{"compound": "capacitor stack at 0 V (film: wurtzite Ga0.67Sc0.33N (0001), both electrodes: Zr (0001))", "system": "film thickness 8 cation layers, ordered zigzag chains of the minor cation, hcp Zr constrained to the film's in-plane lattice, one domain", "method": "r²SCAN+rVV10", "remark": "not checked against measurements", "algebraically smaller principal strain of the electrode made commensurate with the film (compression negative) [%]": 2.1, "maximum principal strain of the electrode matched to the film (tensile positive) [%]": 2.2}
{"compound": "shorted FeCAP made of (111)-oriented Pca21 Hf0.5Zr0.5O2 and Re(0001) electrodes", "system": "6 cation monolayers, chemically ordered, hcp Re epitaxially strained to the ferroelectric, atomically sharp interfaces, monodomain, P referenced to the Fm-3m fluorite phase", "method": "r²SCAN+rVV10", "remark": "not checked against measurements", "algebraically smaller principal strain of the electrode made commensurate with the film (compression negative) [%]": -2.1, "maximum principal strain of the electrode matched to the film (tensile positive) [%]": 0.5}
{"compound": "shorted PbZr0.5Ti0.5O3-based FeCAP (P4mm phase, (001) orientation) with Rh(001) electrodes", "system": "16 cation planes thick, ending in (Zr,Ti)O2 below and PbO above, ordered alloy, fcc Rh strained to fit the film, single domain", "method": "r²SCAN+rVV10", "remark": "not checked against measurements", "algebraically smaller principal strain of the electrode made commensurate with the film (compression negative) [%]": -6.0, "maximum principal strain of the electrode matched to the film (tensile positive) [%]": -6.0}